According to SevenNet-0 (machine-learned potential), Mn<sub>3</sub>FeAl<sub>4</sub> (space group P4/mmm, no. 123) ((110) biaxial strain, ε = +3%) has a cell volume per atom of 13 Å3/atom.

At the HSE06 level, BaSrCa3O5 (space group Cm) (remark: doubtful: it includes the strain energy of another functional's geometry) shows a BaSr<sub>4</sub>O<sub>5</sub>–BaCa<sub>4</sub>O<sub>5</sub> mixing energy (C2/m endmembers as reference) of 11.11 meV/atom.

At the HSE06 level, InAl<sub>2</sub>P<sub>3</sub> (space group I-4m2, no. 119) shows a calculated direct band gap of 2.540 eV.

According to CAM-B3LYP, BaAg2GeSSe3 (space group P1) (+2% uniaxial strain along [100]) has a calculated electronic band gap of 3.8 eV.

At the r2SCAN level, Zn<sub>2</sub>HfSnO<sub>6</sub> (space group R3, no. 146) (remark: without LO-TO splitting) shows a highest Γ-point phonon frequency of 660 cm⁻¹.

According to HSE06, PbGe<sub>9</sub> (space group I-4m2, no. 119) has a calculated electronic band gap of 0.0 eV.

At the r2SCAN+D3(BJ)-ATM level, AgAlS<sub>2</sub> (space group P6<sub>3</sub>/mmc, no. 194) shows a static k value of 9.

According to PET-MAD-S 1.6 (machine-learned potential), ZnPb<sub>3</sub>S<sub>3</sub>Se (space group R3m, no. 160) (remark: without LO-TO splitting) has a highest Γ-point phonon frequency of 256 cm⁻¹.